Simulation summary

According to r2SCAN on r2SCAN+rVV10 geometries, a free-standing (101)-oriented anatase TiO2 film (I41/amd, 6 cation layers thick) (2×1 lateral cell (39 Å²), no adsorbates, 1 substitutional Mg at Ti sites and 1 V_O, dopants in the subsurface cation layer) (remark: the same calculation in r2SCAN+rVV10 missed its lab check) has an E_seg, energy with the dopant at the segregated site minus that with it at the film center of -0.091 eV per Mg.